LaRhZn₁₁ (P1̄), neutral Zn monovacancy (V(Zn)) (next to 2 La, 1 Rh and 9 Zn), 26-atom cell by SOGGA => density of states within about 0.4 eV of the Fermi energy 0.410 states/eV per atom
Ca₈Sb₅Te (I4̄) by HSE06 => density of states within about 0.4 eV of the Fermi energy 0.411 states/eV per atom
ordered BaAl₄Se₀.₅S₆.₅ (P1) by PBEsol => calculated widest DOS gap near the Fermi level EF 2.704 eV, calculated highest occupied to lowest unoccupied eigenvalue gap 2.704 eV
RhTeBr, substitutional O impurity at the Br site (O(Br)) in a sheet, 1 in 12 by HISS => E_vac − E_VBM 6.6 eV
MnCd₆ (Cmcm) by PBEsol+DMFT => largest long-lived d-shell local moment in the paramagnetic state 3.315 μ_B, highest instantaneous on-site magnetic moment of the d electrons 3.446 μ_B
Mg₃Ir₂RhGa₃ (P6̄2m), (101̄0) face, 18.8 Å film by LDA => calculated band gap 0.0 eV
Ta5Ru6Ni (Immm), (001) surface, 6.4 Å film by HSE06 (remark: doubtful: it includes the strain energy of another functional's geometry) => specific surface energy 3.0 J/m^2
MgSc₂B₆ (P6/mmm), (101̄0) face, 14.0 Å film by mBEEF => electron work function 3.9 eV
L12 trinickel silicide, substitutional Au impurity at the Si site (Au(Si)), 11.1% Au by r2SCAN => density of states within about 0.4 eV of the Fermi energy 0.843 states/eV per atom
Sc₃Zr (P6̄m2), (112̄0) face, 4.9 Å film by r²SCAN+SOC => density of states within about 0.2 eV of the Fermi energy 1.373 states/eV per atom
TaMo₇ (R3̄m), (101̄0) face, 6.4 Å film by r2SCAN => calculated band gap 0.0 eV
Ca₂BiSb (R3m), (112̄0) face, 9.8 Å film by MS-B86bl (remark: doubtful: the gap is so narrow that the bands may be crossed or inverted) => calculated band gap 0.1 eV